First-principles data

Q: What does DFT-r2SCAN give for Al substituting for W at the coincidence interface of tetragonal WSi2(110) with N-terminated TiN(111) (optimal segregation site, A = 0.71 nm² per solute, coincidence lattice of 4:9 surface meshes, azimuthal rotation 0.2°, TiN strained by 1.2% and 0.4%) (remark: an idealized interface, with no sites tried inside the TiN)?
A: The shortest Al-N distance from the solute is 1.95 Å, the shortest Al-Si distance from the solute is 2.59 Å, the Bader charge of the Al solute is 2.26 e and the Voronoi volume of the Al solute is 12.9 Å³.